First-principles data

gaseous SiMe3(hfac), name: (hexafluoroacetylacetonato)trimethylsilane; ωB97X-D3(BJ); ZPE: 4.897 eV
gaseous Ti(OMe)4(NHMe2)⁺, doublet, in loosely held pieces, cation of: (dimethylamine)tetramethoxotitanium; ωB97X-D3(BJ) (remark: DFT may falsely share the charge between the ion's pieces); ZPE: 7.071 eV
gaseous ScCl3(NMe3)⁻, doublet, anion of: trichloro(trimethylamine)scandium; ωB97X-D3(BJ); ZPE: 3.436 eV
gaseous NbF5(PMe3)⁻, doublet, anion of: pentafluoro(trimethylphosphine)niobium; ωB97X-D3(BJ); ZPE: 3.384 eV